First-principles data

Our DFT code (r2SCAN) gives WS₂:Nb ([Nb] = 10^20.55 cm⁻³, growth temperature 1100 °C, anion share 0.85) a log10 of the hole concentration in cm⁻³ of 20.55 and a supersaturation expressed as a chemical potential difference of -0.248 eV.
VASP (PBEsol) gives ZnSe:Li (48% ZnS, [Li] = 10^17.55 cm⁻³, growth temperature 1000 °C, anion share 1) a log10 of the hole concentration in cm⁻³ of 17.78, a log10 of the solid solubility limit in atoms/cm³ of 20.76 and a supersaturation expressed as a chemical potential difference of -1.15 eV.
Our DFT code (r2SCAN) predicts that Si with 10% Ge, doped with 10^20 cm⁻³ Ga and 10^16 cm⁻³ Sb, grown at 900 °C with 10^−1 bar of hydrogen, annealed at 300 °C has a log10 of the hole concentration in cm⁻³ of 20.00, a log10 of the solid solubility limit in atoms/cm³ of 20.24 and a supersaturation expressed as a chemical potential difference of -0.115 eV.
VASP (PBEsol with hybrid band edges) predicts that MoTe₂ doped to 10^20.35 cm⁻³ with niobium, grown at 800 °C in 10^−4 bar of hydrogen with the anion chemical potential a fraction 0.6 of the way from the anion-poor to the anion-rich limit, and subsequently annealed at 675 °C has a log10 of the hole concentration in cm⁻³ of 19.92, an acceptor binding energy of 0.110 eV, a log10 of the solid solubility limit in atoms/cm³ of 20.88 and a supersaturation expressed as a chemical potential difference of -0.272 eV.